DD-r²SCANH gives cesium dysprosium oxide (CsDyO2) (P63/mmc, no. 194) (remark: 4f levels left out) a difference between the lowest direct and fundamental band gaps (E_dir − Eg) in DD-r2SCANH of 0.26 eV.